DFT results

a-In–Ga–Zn–O with cation ratio In:Ga:Zn = 2:1:1, O atom (bonded to 3 In and 1 Zn; 3.74 Å from the defect) at interstitial H (charge -1; as a hydroxyl; nearest metals Ga at 2.3 Å, Ga at 2.4 Å, Zn at 2.6 Å, Zn at 2.6 Å and Zn at 2.6 Å) by r2SCAN meta-GGA (remark: not checked against measurements; a learned potential made the glass; it may ionize in a larger cell; metals trap two of the electrons, and in HSE06 such forms are almost never as stable as charge +1; without the cell's charged background, about 0.2 eV higher per unit of positive charge; with the core hole its sign may differ) → initial-state contribution to the O 1s binding energy shift from the average over O atoms in the defect-free film 0.01 eV, initial-state O 1s core-level binding energy shift relative to the same atom in the defect-free structure 0.10 eV
an isolated pair of neutral Sc and Lu atoms, lowest electronic state found, relative to the separate atoms by scalar-relativistic LDA (remark: not checked against measurements) → pair interaction energy at an interatomic distance of 0.3 Å 8454.3 eV, pair interaction energy at an interatomic distance of 0.35 Å 5624.7 eV, pair interaction energy at an interatomic distance of 0.4 Å 3846.2 eV, pair interaction energy at an interatomic distance of 0.45 Å 2671.9 eV, pair interaction energy at an interatomic distance of 0.5 Å 1899.1 eV, pair interaction energy at an interatomic distance of 0.6 Å 1030.5 eV
bare Ru(0001) vs. hydroxylated m-ZrO2(-111), σ(μ-OH) = 4.5 nm⁻², initial uptake of bis(cyclopentadienyl)ruthenium with no inhibitor, P_prec = 10 Pa by transition-state theory on optB88-vdW//r²SCAN+rVV10 (no better than guessing on published processes) (remark: r2SCAN+rVV10 missed its lab check on sticking probabilities; first steps on ideal surfaces, not a film's selectivity; this approach missed its lab check on selectivity; uptake on Ru(0001) may be too high; uptake on ZrO2 may be too high) → base-10 logarithm of the uptake rate on Ru(0001) relative to ZrO2 at 150 °C 16.0, base-10 logarithm of the uptake rate on Ru(0001) relative to ZrO2 at 250 °C 13.8, base-10 logarithm of the uptake rate on Ru(0001) relative to ZrO2 at 350 °C 12.2
interstitial H in a stack of monoclinic HfO2(010) between Mo(110) electrodes, 3.2 Å inside the electrode from interface 1, 9.4×10¹³ per cm² by LAK (remark: one site in one model; not checked against measurements) → defect formation energy for electrons exchanged with the electrode Fermi level, with respect to H2 molecules 0.50 eV
an N vacancy in a stack of amorphous Al2O3 between TaN(001) electrodes with 4.8 more O per nm², 4.4 Å inside the electrode from interface 1, at a site bonded to 6 Ta, 8.0×10¹³ per cm² by HSE06 hybrid DFT (remark: one site in one model; only its sign was checked against measurements) → ΔΦe, positive for increasing effective work function 0.12 eV
Si, Re_i defect, charge-state-specific ground-state geometry by r2SCAN meta-GGA → diagonal component of the isotropic elastic dipole tensor, P11 = P22 = P33 (charge state -1, EF at VBM, positive for lattice expansion) -1.2 eV
Al in Fm-3m, step along [011] on the (100) surface, unreconstructed, one layer high, from the vicinal (7 -1 1) surface with terraces 9.9 Å wide by DFT (PBEsol) (remark: such dipoles came out smaller than the few measured ones) → step-edge dipole p_step per unit cell along the step (positive if the work function drops) 0.043 D
free-standing (010) slab of polar orthorhombic (Pca21) HfO2 with 6 cation layers, polar axis along c, 3 H2O adsorbed on each surface per 26 Å² cell by r²SCAN+rVV10 (remark: not checked against measurements; some molecules are loosely bound and turn easily; sensitive to the arrangement of H) → mean Bader charge of H2O bound to no cations (at the face with the lower vacuum level) 0.00 e
a-In–Ga–Zn–O with cation ratio In:Ga:Zn = 1:2:1, Ga atom (bonded to 4 O; 3.03 Å from the defect) at an O vacancy holding two H (charge +2; as one H on metal and a hydroxyl; the missing O was bonded to 1 In, 2 Ga and 1 Zn; nearest metals Zn at 1.8 Å, In at 2.0 Å, Ga at 2.4 Å, Ga at 2.8 Å and Ga at 3.2 Å) by LAK on r²SCAN geometries (remark: such values missed their lab check; a learned potential made the glass; includes a lasting rearrangement of the glass) → ⁷¹Ga quadrupole coupling constant (C_Q) 15.2 MHz
amorphous InGaZnO4 cooled from the melt at 3 K/ps, Ga atom (neighbours O at 1.84, 1.89 and 1.89 Å; nearest metal Zn at 2.95 Å; 1.84 Å from the defect) with the most spin in its sphere at an O vacancy (charge +1; the missing O was bonded to 1 Ga and 2 Zn; nearest metals Ga at 1.8 Å, Zn at 2.1 Å, Zn at 2.1 Å, Zn at 3.2 Å and Zn at 3.5 Å) by r2SCAN meta-GGA (remark: a learned potential made the glass; this form is never the stable one in HSE06) → l = 0 component of the spin population in the atom's PAW augmentation sphere 0.115 electrons, l = 1 projected spin population in the atom's PAW augmentation sphere 0.120 electrons, net spin of d character in the atom's projector augmented-wave sphere 0.001 electrons
In-site-doped In2O3 (Ia-3) with [Si]/([Si] + [In]) = 3.12% (9.5×10²⁰ cm⁻³), charge-neutral periodic doping, site bonded to 6 oxygen atoms, cell fixed to the undoped r2SCAN lattice, dopant site symmetry -3, no spin-orbit interaction by TASK on r²SCAN geometries (remark: the same calculation in HSE06 missed its lab check; another form is close in energy, and other methods may prefer it) → calculated change in Eg on adding as many electrons to the undoped host in jellium -0.053 eV, increase in the absorption threshold energy on adding the same number of electrons to the undoped host in jellium 1.084 eV, conductivity effective mass of the undoped host with an equal electron concentration in jellium 0.395 m₀, unscreened Drude plasma energy with the dopants replaced by jellium at the same free-electron density 1.83 eV
Mo(110) whose terrace holds 3.6 O atoms per nm², etch step *MoO + *O → MoO2(g) (the Mo is an adatom, and takes O from the terrace), periodic surface cell, 1.12 nm² in area by r²SCAN+rVV10 (remark: not checked against measurements; the open-shell product is less sure) → reaction energy to the separated products 6.44 eV, desorption energy of the volatile product 6.60 eV
sinoite (Si2N2O), B_Si–V_N complex, charge -1, spin 1/2, about C1 symmetry, nucleus: O with 1 B at 1.42 Å and 1 Si at 1.62 Å, 1.42 Å from the atom with the most spin by r²SCAN on HSE06 geometries (remark: this charge is never the stable one; in a test radical the isotropic part was over 25% off the all-electron value) → ¹⁷O hyperfine coupling (Axx + Ayy + Azz)/3 -61.5 MHz, anisotropic part b of the ¹⁷O hyperfine interaction (A∥ = a_iso + 2b) -4.11 MHz
β-Si3N4(0001) with surface densities of 6.0 nm⁻² for NH2 and 6.0 nm⁻² for NH, band of the antisymmetric N-H stretch of weakly hydrogen-bonded NH2 bonded to Si (5 modes per cell) at the reacting site before the step Mo(CO)6 → Mo(CO)5* + CO, computational cell 1.5 nm² in area by DFT (PBEsol) (remark: not checked against measurements; rough, from few k-points) → IR intensity per cell summed over both in-plane directions 180 km/mol
aqueous conversion of [Ge(C6H6O7)(OH)2(H2O)] (trigonal bipyramidal, singlet, ligand bound by 1 alcohol O and 1 carboxyl O, protonated at carboxyl O ×2) to [Ge(C6H7O7)(OH)3] (tetrahedral, singlet, ligand bound by 1 alcohol O, protonated at carboxyl O ×3), balanced by liquid water; ligand, in any protonation state: citrate by LC-ωPBE-D3(BJ)/SMD//B3LYP-D4 with no outer waters (remark: not checked against measurements) → standard Gibbs free energy change at 25 °C 4.8 kJ mol⁻¹
interface between N-terminated rocksalt TaN(111) and fcc Al(111), lower crystal first, 13:16 ratio of surface cells, max. strain 0.4%, 14° between close-packed directions of adjacent crystals by LAK + Landauer transport (remark: the same calculation in r2SCAN missed its lab check on sharp joins of pure metals; an idealized interface) → AR 4.01 fΩ m², average electron backscattering probability at the interface for incidence from the lower TaN 87.2 %, R̄ (incident from top Al) 84.6 %, area-normalized Landauer conductance 0.2141 ×10¹⁵ S/m²
B diffusion along the Σ11 (113)[1-10] symmetric tilt grain boundary in fcc Rh by DFT (PBEsol) (remark: the same calculation in r2SCAN missed its lab check) → energy of substitutional B relative to the lowest-energy B configuration there 1.81 eV, ΔE(B_i) relative to the most stable B state there 0.00 eV
Ge(100)-(2×1), with one H on each dimer atom, etch step F2(g) → F (on a further Ge) + F (on the site's own Ge), with none of the surface's bonds parted (the first reaction of F2 near the Ge-Ge back bond of (*Ge)2GeF2; once the site has reacted with 1 HF), 1.28 nm² cell by HSE06-D3(BJ)//r²SCAN+rVV10 (remark: not checked against measurements; its electronic state is in doubt) → E(product) − E(separated reactants) -3.79 eV
α-Al2O3, Si_Al–V_O complex, charge-state-specific ground-state geometry by r2SCAN meta-GGA (remark: not checked against measurements) → E(+1/-1) - E_VBM 5.51 eV, pressure coefficient of the (+1/-1) transition level relative to the valence band maximum 31 meV/GPa, pressure dependence of the (+1/-1) level depth below EC, d(EC − ET)/dP 18 meV/GPa
unsupported 5-cation-layer slab model of the (111) surface of cubic fluorite CeO2 (Fm-3m), zero adsorbate coverage by one-shot HSE06 on r²SCAN+rVV10 orbitals and geometries (remark: this method missed its lab check; the k-mesh can miss a band edge) → ionization energy (IE) from the bulk VBM to the mean vacuum level of the two faces 7.21 eV
gas-phase reaction Mo(O)H4 → Mo(O)H3 + H by PBE0-D3(BJ) (remark: not checked against measurements; a structure keeps a stray imaginary mode) → bond strength as the dissociation enthalpy at T = 298 K 252.1 kJ mol⁻¹, reaction entropy at 298 K and 1 bar 131 J/(mol K)
gas-phase reaction CoHCl → Co + HCl by ωB97M-V//PBE0-D3(BJ) (remark: not checked against measurements) → enthalpy of activation, ΔH‡, at T = 298 K for one step 223.7 kJ mol⁻¹, one-step Gibbs energy of the transition state relative to the reactants at 298 K and 1 bar 220 kJ mol⁻¹, one-step Gibbs energy of the transition state relative to the reactants at 500 K and 1 bar 219 kJ mol⁻¹, one-step Gibbs energy of the transition state relative to the reactants at 700 K and 1 bar 220 kJ mol⁻¹
free pair of neutral chlorine and tantalum atoms, lowest potential curve found, separated-atom asymptote set to zero by scalar-relativistic MP2 (remark: not checked against measurements; lacks spin-orbit coupling, which matters here) → pair interaction energy at an interatomic distance of 1 Å 127.8 eV, pair interaction energy at an interatomic distance of 1.1 Å 82.47 eV, pair interaction energy at an interatomic distance of 1.2 Å 52.74 eV, pair interaction energy at an interatomic distance of 1.3 Å 32.46 eV, pair interaction energy at an interatomic distance of 1.4 Å 19.33 eV, pair interaction energy at an interatomic distance of 1.5 Å 10.65 eV
Si0.5Ge0.5(100)-(2×1), with one H on each dimer atom, surface Ge atom (bonded to H and 2 Ge, and to Zn of the adsorbate; 0.2 Å above the adsorbate-free surface's top heavy atom) beside reacted ZnEt2 (split into C2H5Zn (on Ge) and C2H5 (on Si)), coverage 0.82 per nm² by HSE06 ΔSCF on r²SCAN+rVV10 geometries (remark: its lab check passed, but had no case like this; one random arrangement of the alloy; a 3p hole stands in for the 3d one; other products may be lower) → BE(Ge 3d5/2) relative to E_vac of the surface prior to adsorption (single-line experimental calibration) 33.67 eV, ΔBE(Ge 3d5/2) vs. the substrate peak -0.02 eV